Computed values

Those unreacted O-H bonds that were held in place (4 per cell) around the step O-H* + SiMe2(NMe2)2 → O-SiMe2(NMe2)* + HNMe2 on α-cristobalite SiO₂(101) slab bearing 4.9 single silanols (≡Si-OH) per square nanometer of surface (1.6 nm² per periodic cell) was studied in finite-field PBEsol (remark: not checked against measurements; the product may have lower forms; each bond is taken as a local mode), where its total stretching-mode intensity I_IR after the reaction step (surface-normal field) equals 19 km/mol.

Within finite-field PBEsol, those unreacted Ge-H bonds that were held in place (8 per cell) around the step B2H6(g) → BH3* + BH3(g) (at two bonded surface atoms (bare Ge and bare Ge)) on otherwise H-covered Ge(110) (1.4 nm² cell) (remark: not checked against measurements; the product may have lower forms; each bond is taken as a local mode) is found to have a total stretching-mode intensity I_IR after the reaction step (surface-normal field) of 106 km/mol.

Those unreacted N-H bonds that were held in place (2 per cell) around the step N-H* + SiMe3(NMe2) → N-SiMe3* + HNMe2 on Si(100)-(2×1), with one NH2 and one H on each dimer, and every NH2 on the same side of the row (1.2 nm² cell) was studied in finite-field PBEsol (remark: not checked against measurements; the product may have lower forms; each bond is taken as a local mode), where its total stretching-mode intensity I_IR after the reaction step (surface-normal field) equals 2 km/mol.

Within finite-field PBEsol, those unreacted O-H bonds that were held in place (4 per cell) around the step O-H* + SiMe3Cl → O-SiMe3* + HCl on hydroxyl-terminated monoclinic HfO₂(-111) with 2.3 terminal and 2.3 bridged OH per nm² (1.3 nm² per periodic cell) (remark: not checked against measurements; each bond is taken as a local mode) is found to have a total infrared stretching intensity before the reaction step, polarised perpendicular to the surface of 104 km/mol.